(101) Fe2SSe3 surface (space group P21), no spin; r²SCAN+rVV10 (remark: may be polar); E_surf 1.4 J/m^2
Al5Bi3O12 (space group Ia-3d); HSE; computed minimum direct energy gap 4.59 eV
zircon-type scandium phosphate (space group I41/amd); r²SCAN; electronic dielectric permittivity εel (r2SCAN meta-GGA) 3.55
Ba3La4O9 (space group R3); r²SCAN; volume per atom 20 Å³ per atom
Ag2CsGaRb2S3Se (space group P21/c); r²SCAN; bulk modulus 18 GPa
C4CaLa (space group P4/mmm); r²SCAN; net magnetization 0.0 μB/atom
HO2Sc (space group R-3m); r²SCAN; volume per atom 10 Å³ per atom
BrCuPb4Se4 (space group P3m1); HSE; net magnetization 0.0 μB/atom